We ran Boltzmann equation in PET-MAD, on a structure that the potential relaxed and DFT didn't on tetragonal TlBa2TaO6 (space group I4/m, No. 87) (temperature: 300) and found that its average κ_L at 300 K (MLIP, BTE) is 2.10 W/mK, its κ_L along the highest-κ_L direction (BTE, MLIP, 300 K) is 2.23 W/mK, its min. principal κ_L (300 K, BTE, MLIP) is 2.04 W/mK, its max-to-min anisotropy ratio of the phonon thermal conductivity at 300 K from BTE calculations with a machine-learned force field is 1.09, its average lattice thermal conductivity without isotope scattering at 300 K from the Boltzmann transport equation with a machine-learned interatomic potential is 2.10 W/mK and its mean frequency-normalised phonon linewidth at 300 K from MLIP-based Boltzmann transport is 5.5 %.
When tetragonal SrB2C2 (space group I4/mcm, No. 140) (temperature: 300) is calculated with Boltzmann equation in PET-MAD (on a structure that the potential relaxed and DFT didn't), the average κ_L at 300 K (MLIP, BTE) is 31.90 W/mK, the average lattice thermal conductivity without isotope scattering at 300 K from the Boltzmann transport equation with a machine-learned interatomic potential is 35.00 W/mK, the mean frequency-normalised phonon linewidth at 300 K from MLIP-based Boltzmann transport is 0.9 % and the phonon mean free path at which the normalized cumulative κ_L reaches 0.5 (BTE with an MLFF, T = 300 K) is 28.2 nm.
When orthorhombic YbB2Se4 (space group Cccm, No. 66) (temperature: 300, grain: 50) is calculated with Boltzmann equation in PET-OMat, on a structure that the potential relaxed and DFT didn't, the average κ_L at 300 K (MLIP, BTE) is 2.98 W/mK, the κ_L along the highest-κ_L direction (BTE, MLIP, 300 K) is 4.25 W/mK, the min. principal κ_L (300 K, BTE, MLIP) is 2.29 W/mK, the max-to-min anisotropy ratio of the phonon thermal conductivity at 300 K from BTE calculations with a machine-learned force field is 1.85, the average lattice thermal conductivity without isotope scattering at 300 K from the Boltzmann transport equation with a machine-learned interatomic potential is 3.12 W/mK and the mean frequency-normalised phonon linewidth at 300 K from MLIP-based Boltzmann transport is 1.6 %.
When orthorhombic Li2PtO2 (space group Immm, No. 71) (temperature: 300, grain: 20) is calculated with Boltzmann equation in PET-MAD (on a structure that the potential relaxed and DFT didn't), the average κ_L at 300 K (MLIP, BTE) is 12.40 W/mK, the κ_L along the highest-κ_L direction (BTE, MLIP, 300 K) is 22.50 W/mK, the min. principal κ_L (300 K, BTE, MLIP) is 6.90 W/mK, the max-to-min anisotropy ratio of the phonon thermal conductivity at 300 K from BTE calculations with a machine-learned force field is 3.28, the average lattice thermal conductivity without isotope scattering at 300 K from the Boltzmann transport equation with a machine-learned interatomic potential is 12.50 W/mK and the mean frequency-normalised phonon linewidth at 300 K from MLIP-based Boltzmann transport is 4.3 %.
When trigonal CsNi2CoO6 (space group P-31m, No. 162) (temperature: 300) is calculated with Boltzmann equation in PET-MAD, on a structure that the potential relaxed and DFT didn't, the average κ_L at 300 K (MLIP, BTE) is 37.46 W/mK, the κ_L along the highest-κ_L direction (BTE, MLIP, 300 K) is 55.30 W/mK, the min. principal κ_L (300 K, BTE, MLIP) is 1.79 W/mK, the max-to-min anisotropy ratio of the phonon thermal conductivity at 300 K from BTE calculations with a machine-learned force field is 30.95, the average lattice thermal conductivity without isotope scattering at 300 K from the Boltzmann transport equation with a machine-learned interatomic potential is 40.90 W/mK and the mean frequency-normalised phonon linewidth at 300 K from MLIP-based Boltzmann transport is 0.8 %.
When ZrSn2O6 (space group P-31m) (temperature: 300, grain: 20) is calculated with Boltzmann equation in PET-MAD, on a structure that the potential relaxed and DFT didn't, the average κ_L at 300 K (MLIP, BTE) is 16.99 W/mK, the κ_L along the highest-κ_L direction (BTE, MLIP, 300 K) is 18.15 W/mK, the min. principal κ_L (300 K, BTE, MLIP) is 14.67 W/mK, the max-to-min anisotropy ratio of the phonon thermal conductivity at 300 K from BTE calculations with a machine-learned force field is 1.24, the average lattice thermal conductivity without isotope scattering at 300 K from the Boltzmann transport equation with a machine-learned interatomic potential is 17.49 W/mK and the mean frequency-normalised phonon linewidth at 300 K from MLIP-based Boltzmann transport is 1.1 %.
We ran Boltzmann equation in PET-MAD, on a structure that the potential relaxed and DFT didn't on monoclinic Bi2InS4Cl (space group C2/m, No. 12) (temperature: 300) and found that its average κ_L at 300 K (MLIP, BTE) is 1.04 W/mK, its κ_L along the highest-κ_L direction (BTE, MLIP, 300 K) is 1.51 W/mK, its average lattice thermal conductivity without isotope scattering at 300 K from the Boltzmann transport equation with a machine-learned interatomic potential is 1.05 W/mK, its mean frequency-normalised phonon linewidth at 300 K from MLIP-based Boltzmann transport is 5.7 %, its wave-like tunneling fraction of κ_L at 300 K from the Boltzmann transport equation with a machine learning potential is 20 % and its relative contribution of four-phonon processes to the scattering of heat-carrying modes at 300 K, from the Boltzmann transport equation with a machine-learned potential is 16 %.
When hexagonal LiSc2CF3 (space group P63/mmc, No. 194) (temperature: 300) is calculated with Boltzmann equation in PET-MAD, on a structure that the potential relaxed and DFT didn't, the average κ_L at 300 K (MLIP, BTE) is 5.41 W/mK, the κ_L along the highest-κ_L direction (BTE, MLIP, 300 K) is 6.31 W/mK, the min. principal κ_L (300 K, BTE, MLIP) is 3.63 W/mK, the max-to-min anisotropy ratio of the phonon thermal conductivity at 300 K from BTE calculations with a machine-learned force field is 1.74, the average lattice thermal conductivity without isotope scattering at 300 K from the Boltzmann transport equation with a machine-learned interatomic potential is 5.43 W/mK and the mean frequency-normalised phonon linewidth at 300 K from MLIP-based Boltzmann transport is 4.3 %.
We ran Boltzmann equation in PET-MAD, on a structure that the potential relaxed and DFT didn't on monoclinic KGaSnO4 (space group P21/m, No. 11) (temperature: 300) and found that its average κ_L at 300 K (MLIP, BTE) is 4.97 W/mK, its κ_L along the highest-κ_L direction (BTE, MLIP, 300 K) is 6.35 W/mK, its min. principal κ_L (300 K, BTE, MLIP) is 2.38 W/mK, its max-to-min anisotropy ratio of the phonon thermal conductivity at 300 K from BTE calculations with a machine-learned force field is 2.67, its average lattice thermal conductivity without isotope scattering at 300 K from the Boltzmann transport equation with a machine-learned interatomic potential is 5.02 W/mK and its mean frequency-normalised phonon linewidth at 300 K from MLIP-based Boltzmann transport is 2.7 %.
We ran Boltzmann equation in PET-MAD, on a structure that the potential relaxed and DFT didn't on orthorhombic CaZnNCl (space group Cmcm, No. 63) (temperature: 300) and found that its average κ_L at 300 K (MLIP, BTE) is 7.11 W/mK, its κ_L along the highest-κ_L direction (BTE, MLIP, 300 K) is 10.99 W/mK, its min. principal κ_L (300 K, BTE, MLIP) is 3.66 W/mK, its max-to-min anisotropy ratio of the phonon thermal conductivity at 300 K from BTE calculations with a machine-learned force field is 3.00, its average lattice thermal conductivity without isotope scattering at 300 K from the Boltzmann transport equation with a machine-learned interatomic potential is 7.54 W/mK and its mean frequency-normalised phonon linewidth at 300 K from MLIP-based Boltzmann transport is 1.6 %.
When orthorhombic BaAg2P4 (space group Fddd, No. 70) (temperature: 300) is calculated with Boltzmann equation in PET-MAD, on a structure that the potential relaxed and DFT didn't, the average κ_L at 300 K (MLIP, BTE) is 0.87 W/mK, the κ_L along the highest-κ_L direction (BTE, MLIP, 300 K) is 1.29 W/mK, the min. principal κ_L (300 K, BTE, MLIP) is 0.21 W/mK, the max-to-min anisotropy ratio of the phonon thermal conductivity at 300 K from BTE calculations with a machine-learned force field is 6.02, the average lattice thermal conductivity without isotope scattering at 300 K from the Boltzmann transport equation with a machine-learned interatomic potential is 0.87 W/mK and the mean frequency-normalised phonon linewidth at 300 K from MLIP-based Boltzmann transport is 7.4 %.
We ran Boltzmann equation in PET-MAD, on a structure that the potential relaxed and DFT didn't on half-Heusler TiIrAs (space group F-43m, No. 216) (temperature: 300) and found that its average κ_L at 300 K (MLIP, BTE) is 20.99 W/mK, its κ_L along the highest-κ_L direction (BTE, MLIP, 300 K) is 20.99 W/mK, its min. principal κ_L (300 K, BTE, MLIP) is 20.99 W/mK, its max-to-min anisotropy ratio of the phonon thermal conductivity at 300 K from BTE calculations with a machine-learned force field is 1.00, its average lattice thermal conductivity without isotope scattering at 300 K from the Boltzmann transport equation with a machine-learned interatomic potential is 21.22 W/mK and its mean frequency-normalised phonon linewidth at 300 K from MLIP-based Boltzmann transport is 0.5 %.